Task: estimate the hybrid DFT (HSE06) result for Rb2SeBr4 [I4/mmm].
Answer: calculated band gap 2.98 eV

Q: What does DFT (PBEsol) give for CsICl2 [R-3m]?
A: The mean electronic relative permittivity is 3.539, the long-wavelength refractive index (mean over directions) is 1.881 and the birefringence (extraordinary less ordinary index) is 0.472.
In experiments on it, the refractive index is 1.611 (at 589 nm, in the basal plane).

Task: estimate the HSE12s result for Zn2In [R-3m].
Answer: density of states within about 0.2 eV of the Fermi level 0.339 states/eV per atom and mean Fermi velocity 12.12 10⁵ m/s

Q: What does DFT (PBEsol) give for GaAgHf [P-6m2] (remark: without LO-TO splitting)?
A: The highest zone-center phonon frequency is 224 cm⁻¹.

Q: What does OFR2 give for RuAg2Br6 [Fm-3m] (in the K2RuBr6 lattice)?
A: The calculated band gap is 0.00 eV.

Q: What does SevenNet-0 (machine-learned potential) give for W [P6/mmm]?
A: The lowest optical phonon at the zone centre (negative if imaginary) is -86.71 cm⁻¹.

Q: What does PET-OMAD-S+D3(BJ) (machine-learned potential) give for ZnGePAs [Cc]?
A: The volume is 20.3 Å³ per atom.

Q: What does HISS give for AlAg2MgBa [I-4m2]?
A: The lowest optical phonon at the zone centre (negative if imaginary) is 76.91 cm⁻¹.